Computed values

We ran GGA-PBEsol on orthorhombic Al$_9$NbTa$_2$ (space group Fmmm, no. 69) and found that its formation enthalpy is -0.35 eV per atom.
When hexagonal Cu$_{10}$HfSr (space group P6/mmm, no. 191) is calculated with LDA (remark: doubtful: it includes the strain energy of another functional's geometry), the formation enthalpy is 0.00 eV per atom.
We ran PET-OMat-S (machine-learned potential) on tetragonal Bi$_2$SnTe$_4$ (space group I$\bar{4}$m2, no. 119) and found that its formation enthalpy is -0.14 eV per atom. When Bi2SnTe4 (R-3m) is measured, the formation enthalpy is -170.5 kJ/mol (298 K, EMF).
We ran optB86b-vdW on orthorhombic TiZrSiGe (space group Pmm2, no. 25) (remark: doubtful: it includes the strain energy of another functional's geometry) and found that its formation enthalpy is -0.56 eV per atom.